Simulation summary

1. epitaxial Al0.25Ga0.75N on GaN(0001) with no misfit strain relaxation, N vacancy (charge -1; 3.6 Å into the GaN from the interface at the N face (000-1) of GaN; nearest its centre are Ga at 1.8 Å, Ga at 1.8 Å and Ga at 1.8 Å) in a stack: PBEsol on HSE06 geometries (remark: atoms' shifts narrowly missed their lab check; one small model of the interface; the alloy is an ordered stand-in) initial-state Ga 2p binding-energy shift caused by the defect (mean over 3 atoms 1.8 Å from the defect's centre, the lower in value of 2 sorts there) -0.31 eV, initial-state Ga 2p binding-energy shift caused by the defect (one atom 1.8 Å from the defect's centre, the higher in value of 2 sorts there) -0.26 eV, initial-state N 1s binding-energy shift caused by the defect (mean over 3 atoms 3.0 Å from the defect's centre) -0.20 eV, initial-state N 1s binding-energy shift caused by the defect (mean over 2 atoms 3.1 Å from the defect's centre) -0.26 eV, initial-state N 1s binding-energy shift caused by the defect (mean over 2 atoms 3.2 Å from the defect's centre) -0.44 eV, initial-state Ga 2p binding-energy shift caused by the defect (one atom 3.2 Å from the defect's centre) -0.38 eV